First-principles data

Mg3ZnGa2P2N8 (#1); DFT (r2SCAN); transverse wave speed cT in a polycrystalline solid 4.707 km s⁻¹; elastic Debye temperature θD 704.0 K
Rb2In2SeS3 (#6); SevenNet-l3i5 (machine-learned potential); transverse wave speed cT in a polycrystalline solid 1.955 km s⁻¹; elastic Debye temperature θD 217.0 K
Ta8B3P (#89); PET-MAD-S 1.6 (machine-learned potential); transverse wave speed cT in a polycrystalline solid 3.124 km s⁻¹; elastic Debye temperature θD 427.1 K
ZnCd2Hg4STe6 (Cm); Stillinger-Weber (force field); transverse wave speed cT in a polycrystalline solid 1.592 km s⁻¹; elastic Debye temperature θD 168.1 K
MgPtZn (#216); DFT (r2SCAN) (remark: doubtful); transverse wave speed cT in a polycrystalline solid 1.572 km s⁻¹; elastic Debye temperature θD 200.5 K
HfNbPt14 (#65); PET-MAD-S 1.6 (machine-learned potential); transverse wave speed cT in a polycrystalline solid 2.033 km s⁻¹; elastic Debye temperature θD 271.6 K
Ru2Ni3Cu2 (#166); DFT-PBEsol; transverse wave speed cT in a polycrystalline solid 3.021 km s⁻¹; elastic Debye temperature θD 442.5 K
Ba4SrMg3Si4 (#6); DFT-PBEsol; transverse wave speed cT in a polycrystalline solid 2.331 km s⁻¹; elastic Debye temperature θD 251.8 K
Ta4NbFe (#12); PET-OMat-S (machine-learned potential); transverse wave speed cT in a polycrystalline solid 1.891 km s⁻¹; elastic Debye temperature θD 247.2 K
Ca2MgHg3O6 (#12); MACE-MPA-0+D3(BJ) (machine-learned potential); transverse wave speed cT in a polycrystalline solid 1.695 km s⁻¹; elastic Debye temperature θD 226.4 K
Ba2CaB2Se5S (#1); PET-OMAD-S (machine-learned potential); transverse wave speed cT in a polycrystalline solid 1.845 km s⁻¹; elastic Debye temperature θD 207.6 K
Pt4Ag2Se5S (#8); PET-OMat-S+D3(BJ) (machine-learned potential); transverse wave speed cT in a polycrystalline solid 1.585 km s⁻¹; elastic Debye temperature θD 196.9 K
In3Al3N5As (Cm); PET-OMat-S (machine-learned potential); transverse wave speed cT in a polycrystalline solid 3.097 km s⁻¹; elastic Debye temperature θD 418.7 K
Hf4Zr2GaBi2 (#38); DFT-PBEsol; transverse wave speed cT in a polycrystalline solid 2.192 km s⁻¹; elastic Debye temperature θD 261.4 K
Ba6Sc3AlO12 (#38); SevenNet-0 (machine-learned potential); transverse wave speed cT in a polycrystalline solid 2.666 km s⁻¹; elastic Debye temperature θD 347.4 K
Sn2GeSi2 (#12); DFT-PBEsol; transverse wave speed cT in a polycrystalline solid 2.815 km s⁻¹; elastic Debye temperature θD 314.7 K